Au3TaSe2Te2 (Cmm2) by PET-OMAD-S (machine-learned potential) => formation energy per atom -0.21 eV/atom
K2H2Se (No. 15) by MACE-MPA-0 (machine-learned potential) => formation energy per atom -0.70 eV/atom
NbSi (No. 198) by PBEsol => formation energy per atom -0.54 eV/atom
TiHf2GeC4 (No. 156) by MACE-MPA-0+D3(BJ) (machine-learned potential) (remark: doubtful: it relaxed to a cell whose proportions differ from the given one's by over 8%) => formation energy per atom -0.03 eV/atom
Ta3C2S (No. 194) by HSE06 (remark: doubtful: it includes the strain energy of another functional's geometry) => formation energy per atom -0.78 eV/atom
SnCd2SiAsSb3 (No. 1) by PBEsol+D3(BJ) (remark: doubtful: it includes the strain energy of another functional's geometry) => formation energy per atom 0.10 eV/atom
TiYC (No. 129) by MACE-MPA-0 (machine-learned potential) => formation energy per atom -0.20 eV/atom
Ru2Ta (No. 65) by r2SCAN => formation energy per atom -0.27 eV/atom